Computed values

K4NdAc3S8 in R-3m was studied in r2SCAN+rVV10, where its electron density of states mass equals 0.67 m_e, its effective density of conduction states at 300 K equals 1.4e+19 per cm³, its distance to the next conduction band equals 0.07 eV, its hole mass equals 2.2 m_e, its hole density of states mass equals 3.5 m_e and its effective density of valence states at 300 K equals 1.6e+20 per cm³. Within r²SCAN, Zn3NiTa2 in #194 is found to have a reflectance (450 nm) of 49 %, a reflectance (550 nm) of 50 %, a reflectance (633 nm) of 55 % and a reflectance (650 nm) of 55 %.